Computed values

Formula & Space group & System & Theory & Remark & Mean voltage with Li down to 1.5 V by the RPA [V] \\
\hline
calcium tin oxide (CaSn$_{2}$O$_{4}$) & Imma, orthorhombic & - & the RPA on a reaction (on r2SCAN's orbitals, with some energies from r2SCAN) & from its rivals & 1.89 \\
Fe2(P2O7)Cl2 & C2 & reaction: cathode_Li & the RPA on a reaction (on r2SCAN's orbitals, with some energies from r2SCAN) & from its rivals & 2.85 \\
aluminum tin fluoride (Al$_{3}$Sn$_{2}$F$_{17}$) & Cm, monoclinic & reaction: cathode_Li & the RPA on a reaction (on r2SCAN's orbitals, with some energies from r2SCAN) & from its rivals and with the correction of another form of a product & 3.27 \\
lithium manganese fluoride (LiMn$_{2}$F$_{9}$) & P321, trigonal & reaction: cathode_Li & the RPA on a reaction (on r2SCAN's orbitals) & - & 3.39 \\